Computed values

compound	theory	remark	E$_{d}$ on the upper terrace (hop mechanism) [eV]	ledge diffusion barrier, hopping at the foot of the step [eV]	hopping barrier for interlayer transport down the step, measured from the upper-edge site [eV]	Ehrlich–Schwoebel barrier for hopping (step-descent saddle energy minus terrace saddle energy) [eV]	step-descent barrier by exchange, from the upper step edge [eV]	Ehrlich–Schwoebel barrier for exchange (step-descent saddle energy minus terrace saddle energy) [eV]
a single Sb adatom at a close-packed step of W(110)	RPBE	the same calculation in r2SCAN+rVV10 missed its lab check on barriers	0.622	0.469	0.687	0.311	1.587	1.211